First-principles data

MACE-MPA-0 (machine-learned potential) predicts that AuAg₂Sn₃ (Fmm2) (remark: without LO-TO splitting) has a highest phonon wavenumber at q = 0 (without LO–TO splitting) of 150 cm^-1. GGA-PBE predicts that TaNbC₂ (P-6m2) (at 10 GPa) (remark: without LO-TO splitting) has a highest phonon wavenumber at q = 0 (without LO–TO splitting) of 710 cm^-1. rVV10 gives CdMgS₂ (P-6m2) (remark: without LO-TO splitting) a highest phonon wavenumber at q = 0 (without LO–TO splitting) of 344 cm^-1. r²SCAN gives CuIn₂ (P-3m1) (at 4 GPa) (remark: without LO-TO splitting) a highest phonon wavenumber at q = 0 (without LO–TO splitting) of 193 cm^-1. GGA-PBEsol predicts that cubic sodium tetrathioantimonate (remark: without LO-TO splitting) has a highest phonon wavenumber at q = 0 (without LO–TO splitting) of 370 cm^-1. PET-OMat-S (machine-learned potential) gives VFeSb (F-43m) (on the lattice of NbFeSb) (remark: without LO-TO splitting) a highest phonon wavenumber at q = 0 (without LO–TO splitting) of 231 cm^-1. PBE+D3(BJ) predicts that O1-NiO2 (P-3m1) (+1% biaxial strain in the (0001) plane, other dimensions held) (remark: without LO-TO splitting) has a highest phonon wavenumber at q = 0 (without LO–TO splitting) of 618 cm^-1. MACE-MPA-0 (machine-learned potential) predicts that HfGeSi2O8 (R3m) (remark: without LO-TO splitting) has a highest phonon wavenumber at q = 0 (without LO–TO splitting) of 1113 cm^-1.